Computed values

Crystal & Case & Functional & Remark & Result \\
\hline
reaction Ru(MeCp)2* → Ru(MeCp)* + (MeCp)* on Ru(0001) precovered with 7.5 CO per nm² & 1.59 nm² cell & optB88-vdW//rev-vdW-DF2 & the same calculation in rev-vdW-DF2 missed its lab check on clean surfaces' barriers & barrier height from the adsorbed reactant to the transition state 1.35 eV \\
Zr_Ta in a-Ta50Si20N30 & mean over sites & RPBE on r²SCAN geometries & not checked against measurements; a learned potential made the glass; sites were chosen for an easy hop of the host's atom & vacancy binding energy, Eb, with a neighbouring Ta vacancy (positive if attractive) 0.28 eV; vacancy-hop activation energy relative to Ta self-diffusion (migration barrier difference minus binding energy) -0.72 eV \\